Simulation summary

[r2SCAN+rVV10] NiTeSe (Cm): CIELAB lightness = 81, a* value = -1, color parameter b* = 4, CIELAB chroma C* = 4
[r2SCAN+U+rVV10] RbVBr3 (P-3c1): convex hull distance ΔE_hull = 0.0 meV/atom, volumetric mass density = 4.22 g/cc
[r2SCAN] Y2ZrPt2 (P4/mbm): real relative permittivity (n² − k²) at 633 nm = -0.69, Im(ε) at 633 nm = 21
[r2SCAN+U] Cs3Li2UCl9 (P-3m1): average electron effective mass = 13.00 m_0